GGA-PBE run on ZrTi5N4O6 (Cm, monoclinic) finished: harmonic mean of the directional hole effective masses = 0.885 m_e
r²SCAN+D3(BJ) run on InGaSe2 (P-6m2), +0.8% biaxial strain in the (0001) plane finished: harmonic mean of the directional hole effective masses = 0.278 m_e, strain energy E_s = 1.048 meV per atom, direction-averaged in-plane stress σ_ip (positive for tension) = 0.786 GPa
GGA-PBEsol run on Ga5ScN6 (R3, rhombohedral), using the Ga5AlN6 cell parameters finished: harmonic mean of the directional hole effective masses = 0.611 m_e
GGA-PBE run on InScO3 (R32) (remark: doubtful) finished: harmonic mean of the directional hole effective masses = 1.473 m_e